r2SCAN+rVV10 predicts that Rb6AuBr3Cl2 (C2/m) has an electrons per atom (filled shells, Cl 3p) of 5.8 and a band centre from the valence band top (filled shells, Cl 3p) of -1.78 eV.